Computed values

| Compound | System | Theory | Remark | Bader charge averaged over the cations in cation plane 13 [e] | Bader charge averaged over the cations in cation plane 14 [e] | Bader charge averaged over the cations in cation plane 15 [e] | Bader charge averaged over the cations in cation plane 16 [e] |
|---|---|---|---|---|---|---|---|
| a shorted capacitor of tetragonal (P4mm) KNbO3 (001) between Co-ended CoAl(001) electrodes | 16 cation planes thick, ending in NbO2 below and KO above, CsCl-type CoAl strained to fit the film, abrupt single-domain model, polarized toward the top interface, planes counted from the interface that the polarization points away from | r2SCAN+rVV10 | not checked against measurements | 2.86 | 0.83 | 2.80 | 0.77 |